Simulation summary

We ran PET-OMAD-S (machine-learned potential) on Si7P (R-3m) (far pair) and found that its pair binding energy (negative = bound) is 0.218 eV.
When the point defect Cl_O (next to 3 Cd and 1 Zn) in ordered Cd0.5Zn0.5O (No. 160) (1-in-14 replacement) is calculated with PBEsol, the calculated energy of the lowest unoccupied state relative to the highest occupied state is 0.000 eV.
We ran PET-MAD-S 1.6 (machine-learned potential) on cubic boron antimonide and found that its cell volume per atom is 18.1 A^3/atom.
When a slab model of the (100) surface of TiSe (titanium monoselenide) (around 10 Å in thickness) is calculated with PBE, the vacuum work function is 4.67 eV.
When GeSb2S2Te2 (No. 160) is calculated with optB88-vdW, the C13 is 25.68 GPa, the C33 is 51.86 GPa, the C44 is 25.57 GPa and the ν (Hill average) is 0.292.
When a (110)-oriented surface of Ti-W-Ag-Cu compound TiWAgCu2 (No. 107) (3.8 Å thick film) is calculated with r2SCAN, the surface energy per unit area is 1.77 J/m2.
We ran PBEsol on the point defect Li_i^{×} in cesium yttrium oxide CsYO2 (No. 194) (32-atom supercell) and found that its maximum change in position of a host atom is 0.501 Å.
We ran MACE-MPA-0 (machine-learned potential) on Si3GeN4O2 (No. 1) and found that its cell volume per atom is 12.7 A^3/atom.